At the Stillinger-Weber (force field) level, ordered Cd0.25Zn0.75Se0.5Te0.5 in Pm shows an atomic volume of 27 Å3/atom. At the HSE06 level, BeCd4Te5 (beryllium cadmium telluride) in I-4 shows an atomic volume of 32 Å3/atom. At the PET-OMat-S (machine-learned potential) level, Al5Ga2As2Sb5 in R3m (-1.2% [0001] uniaxial strain) shows an atomic volume of 28 Å3/atom. According to r²SCAN, SnMn3N antiperovskite has an atomic volume of 14 Å3/atom.